r²SCAN with HSE06 band edges run on La6WO12 (R-3), C_O, crystallographic site 18f, atomic coordinates (0.04, 0.86, 0.89) finished: trap level Et − Ev (3+/4+) = 0.92 eV, trap depth Ec − Et (3+/4+) = 3.65 eV, trap level Et − Ev (2+/3+) = 1.43 eV, trap depth Ec − Et (2+/3+) = 3.14 eV, trap level Et − Ev (+/2+) = 2.46 eV, trap depth Ec − Et (+/2+) = 2.10 eV
PBE0 run on θ-Al2O3 (C2/m), O vacancy finished: trap level Et − Ev (0/2+) = 3.69 eV, trap level Et − Ev (-/0) = 6.91 eV
r²SCAN+rVV10 with HSE06 band edges run on C8H8Cu2N8 (P2_1/c), Si_N, atomic position 4e: 0.32, 0.04, 0.6 finished: trap level Et − Ev (0/+) = 0.97 eV, trap depth Ec − Et (0/+) = 3.12 eV, trap level Et − Ev (-/0) = 1.96 eV, trap depth Ec − Et (-/0) = 2.13 eV
r²SCAN with HSE06 band edges run on double perovskite Ba2ScSbO6, V_Sb (remark: further charges may be stable) finished: trap level Et − Ev (0/2+) = 1.42 eV, trap depth Ec − Et (0/2+) = 3.93 eV, trap level Et − Ev (-/0) = 1.59 eV, trap depth Ec − Et (-/0) = 3.75 eV, trap level Et − Ev (5-/-) = 2.10 eV, trap depth Ec − Et (5-/-) = 3.25 eV
DD-RSH-CAM run on ordered In0.5Ga0.5N (Pmc2_1), V_N, Wyckoff 2b, (x, y, z) = (0.5, 0.36, 0.14) (remark: further charges may be stable) finished: trap level Et − Ev (+/2+) = 0.28 eV, trap depth Ec − Et (+/2+) = 1.45 eV, trap level Et − Ev (0/+) = 1.71 eV, trap depth Ec − Et (0/+) = 0.01 eV
DFT-HSE06 run on AsSF (P2_1/m), S_F finished: trap level Et − Ev (0/+) = 0.99 eV, trap depth Ec − Et (0/+) = 2.46 eV, trap level Et − Ev (-/0) = 1.07 eV, trap depth Ec − Et (-/0) = 2.38 eV
r²SCAN with HSE06 band edges run on YAP (yttrium monoaluminate), Mg_Y finished: trap level Et − Ev (-/0) = 1.12 eV, trap depth Ec − Et (-/0) = 6.24 eV
DD-RSH-CAM run on SnTa2O6 (C2/c), Ta_Sn (remark: further charges may be stable) finished: trap level Et − Ev (2+/3+) = 1.35 eV, trap depth Ec − Et (2+/3+) = 2.14 eV, trap level Et − Ev (+/2+) = 2.37 eV, trap depth Ec − Et (+/2+) = 1.12 eV
r²SCAN with HSE06 band edges run on LiPrO2 (P2_1/c), C_O, atomic position 4e: 0.41, 0.24, 0.98 (remark: further charges may be stable; 4f levels left out) finished: trap level Et − Ev (-/0) = 2.79 eV, trap depth Ec − Et (-/0) = 2.17 eV, trap level Et − Ev (2-/-) = 3.51 eV, trap depth Ec − Et (2-/-) = 1.45 eV
r²SCAN with HSE06 band edges run on AgCuHgSiS4 (I-4), Eu_Hg finished: trap level Et − Ev (0/+) = 0.71 eV, trap depth Ec − Et (0/+) = 0.75 eV
DFT-HSE06 run on Ba2Ti4O9F2 (C2/m), Nb_Ti, Wyckoff site 4i, x = 0.12, y = 0, z = 0.55 finished: trap level Et − Ev (0/+) = 3.76 eV, trap depth Ec − Et (0/+) = 0.35 eV
r²SCAN+rVV10 with HSE06 band edges run on Cd3BeSe4 (P-43m), Al_Be finished: trap level Et − Ev (0/+) = 2.10 eV, trap depth Ec − Et (0/+) = 0.02 eV
r²SCAN with HSE06 band edges run on Cu3N (Pm-3m), interstitial Li finished: trap level Et − Ev (0/+) = 0.85 eV, trap depth Ec − Et (0/+) = 0.02 eV
r²SCAN with HSE06 band edges run on DyPdBi (F-43m), C_Bi (remark: 4f levels left out) finished: trap level Et − Ev (-/0) = 0.01 eV, trap depth Ec − Et (-/0) = 0.23 eV
DFT-HSE06 run on Bi2P4O13 (C2/c), F_O, crystallographic site 8f, atomic coordinates (0.11, 0.49, 0.39) (remark: further charges may be stable) finished: trap level Et − Ev (-/+) = 4.23 eV, trap depth Ec − Et (-/+) = 2.11 eV
DFT-HSE06 run on strontium orthogermanate (Sr2GeO4) (Pna2_1), Ge_i (remark: further charges may be stable) finished: trap level Et − Ev (2+/4+) = 2.08 eV, trap depth Ec − Et (2+/4+) = 3.39 eV, trap level Et − Ev (0/2+) = 3.41 eV, trap depth Ec − Et (0/2+) = 2.07 eV